Computed values

According to r²SCAN, Li3Ta5V3Fe3Co5Si8 (space group R3m) has a shear modulus of 122 GPa and a Young's modulus of 304 GPa. At the GGA-PBEsol level, Ag2Ti4O9 (space group P-3c1) shows a shear modulus of 25 GPa and a Young's modulus of 72 GPa. According to r²SCAN, IrPdSi (space group F-43m) has a shear modulus of 84 GPa and a Young's modulus of 224 GPa. According to r2SCAN+U, NiRh3O8 (space group Fmmm) has a shear modulus of 85 GPa and a Young's modulus of 224 GPa. At the r2SCAN+U level, rhodonite (manganese(II) metasilicate) (space group P-1) shows a shear modulus of 45 GPa and a Young's modulus of 118 GPa. At the GGA-PBEsol level, Hf3Zr4Pd4 (space group P4/nmm) shows a shear modulus of 58 GPa and a Young's modulus of 153 GPa. At the r²SCAN level, Ge5Si3 (space group P-43m) shows a shear modulus of 62 GPa and a Young's modulus of 147 GPa. According to r2SCAN+rVV10, Ce4Si3 (space group I-43d) has a shear modulus of 34 GPa and a Young's modulus of 82 GPa.